Formula  Symmetry  Functional  Result
Cs$_2$PdPt$_3$O$_6$  R-3m, #166  r2SCAN  average Bader volume of Cs 33.5 Å³; average Bader volume of Pd 11.8 Å³; average Bader volume of Pt 18.1 Å³; average Bader volume of O 13.0 Å³
Pd$_3$PtAg$_4$  Immm, #71  r2SCAN  average Bader volume of Pd 16.2 Å³; average Bader volume of Pt 18.4 Å³; average Bader volume of Ag 15.5 Å³
C10H10Cl2CoN2O2  C2/c  r2SCAN+rVV10  average Bader volume of N 12.8 Å³; average Bader volume of H 5.5 Å³; average Bader volume of Co 12.1 Å³; average Bader volume of C 9.5 Å³; average Bader volume of O 16.1 Å³; average Bader volume of Cl 34.2 Å³
ZrNi$_5$Zn$_7$  Imm2, #44  r2SCAN  average Bader volume of Zr 14.6 Å³; average Bader volume of Ni 12.6 Å³; average Bader volume of Zn 13.2 Å³
La2CoAl4Ge2  I4/mmm  r2SCAN  average Bader volume of La 24.1 Å³; average Bader volume of Co 31.1 Å³; average Bader volume of Al 10.1 Å³; average Bader volume of Ge 30.6 Å³
C$_{16}$H$_8$Cl$_2$CuN$_2$O$_4$  P2$_1$, #4  r2SCAN+rVV10  average Bader volume of N 12.1 Å³; average Bader volume of H 5.9 Å³; average Bader volume of Cu 11.0 Å³; average Bader volume of C 9.1 Å³; average Bader volume of O 15.9 Å³; average Bader volume of Cl 29.8 Å³
CaAuSb  P6$_3$/mmc, #194  r2SCAN  average Bader volume of Ca 14.7 Å³; average Bader volume of Au 29.4 Å³; average Bader volume of Sb 32.7 Å³
Ag$_3$Al  I4/mmm, #139  r2SCAN  average Bader volume of Ag 18.2 Å³; average Bader volume of Al 11.9 Å³
BaCuBi$_3$  Pmn2$_1$, #31  r2SCAN+rVV10  average Bader volume of Ba 27.8 Å³; average Bader volume of Cu 17.7 Å³; average Bader volume of Bi 35.3 Å³
LaMg$_{15}$  P-6m2, #187  r2SCAN  average Bader volume of La 52.9 Å³; average Bader volume of Mg 22.2 Å³
Cs$_4$BeBi$_2$  R-3m, #166  r2SCAN+rVV10  average Bader volume of Cs 45.1 Å³; average Bader volume of Be 7.5 Å³; average Bader volume of Bi 74.2 Å³
(C$_6$H$_8$N$_2$)(C$_6$I$_2$F$_4$)  P-1, #2  r2SCAN+rVV10  average Bader volume of C 9.3 Å³; average Bader volume of H 6.6 Å³; average Bader volume of N 15.2 Å³; average Bader volume of I 41.6 Å³; average Bader volume of F 14.8 Å³